Q: What does DFT-PBEsol give for trigonal Br6 Cs2 Hf1 Ti1 in P-3m1?
A: The volume per atom is 30.7 Å3/atom.

Q: What does DFT-HSE06 give for a neutral Sb-on-In antisite in zinc-blende InSb in F-43m (32-atom cell)?
A: The total spin magnetic moment of the cell is 0.000 Bohr magnetons and the largest atomic spin magnetic moment is 0.000 Bohr magnetons.